Simulation summary

## cubic SiC in F-43m, boron on the carbon sublattice at the C-core Lomer dislocation, Burgers vector 1/2⟨110⟩, line along ⟨110⟩, glide plane (001), core structure: 5/7 ring, one defect per 12.3 Å of line
DFT-r2SCAN results
remark: the crystal between the cell's cores is strongly sheared
d_NN(B) at the dislocation core, q = 0: 1.61 angstrom
Löwdin atomic charge of B at the dislocation core (defect charge state 0): -0.64 e
Hirshfeld-projected atomic moment of boron at the dislocation core for defect charge 0: 0.17 μ_B
distance from the dislocation core center to the most stable site, q = 0: 0.8 angstrom
Voronoi excess volume, before segregation, of its most favourable core site at charge 0: -4.6 %

## cubic C in Fd-3m, B on an interstitial site at the Shockley partial with a 90° angle between Burgers vector and dislocation line, Burgers vector 1/6⟨112⟩, line along ⟨110⟩, glide plane (111), core structure: glide set, with the double-period reconstruction, one defect per 10.1 Å of line
DFT-r2SCAN results
d_NN(B) at the dislocation core, q = 0: 1.54 angstrom
Löwdin atomic charge of B at the dislocation core (defect charge state 0): 0.06 e
distance from the dislocation core center to the most stable site, q = 0: 2.2 angstrom
Voronoi excess volume, before segregation, of its most favourable core site at charge 0: -3.5 %